Computed values

## SnSTe, two-dimensional structure, two monolayers in the same orientation, tellurium above tellurium
r2SCAN+D3(BJ) results
remark: doubtful
work function: 5.7 eV

## CrPCl, sheet, two layers, parallel, P over Cl
DFT (LDA) results
remark: doubtful
work function: 6.3 eV

## indium gallium selenide (In₂GaSe₄), two-dimensional structure, two monolayers stacked with a 180° twist, selenium above selenium
rev-vdW-DF2 results
remark: doubtful
work function: 4.4 eV

## TaSe2, sheet
DFT (LDA) results
work function: 5.6 eV

## CdSiSeTe₂, two-dimensional structure, two monolayers stacked with a 180° twist, tellurium above tellurium
DFT-PBEsol results
remark: doubtful
work function: 4.5 eV

## VTe2, sheet, two layers, parallel, Te over V
PBE+D3(BJ) results
work function: 4.5 eV

## niobium disulphide, two-dimensional structure, two monolayers stacked with a 180° twist, sulfur above niobium
rVV10 results
work function: 5.5 eV

## CrPI, two-dimensional structure, two monolayers stacked with a 180° twist, phosphorus above chromium
rSCAN results
remark: doubtful
work function: 4.8 eV

## NbSSe, two-dimensional structure, bilayer, parallel stacking, Se over S
DFT (LDA) results
remark: doubtful
work function: 6.1 eV

## Cr₂S₂Se, two-dimensional structure
PBE+D3(BJ) results
remark: doubtful: the cells may be in different spin or electronic states, so their differences needn't come from the stated change
work function: 5.1 eV

## Al₂GeI₂, two-dimensional structure
r2SCAN+D3(BJ) results
work function: 4.5 eV

## GeBi₂SeTe₃, two-dimensional structure, bilayer, twist angle 180°, Se above subsurface Te
DFT-PBEsol results
remark: doubtful
work function: 3.9 eV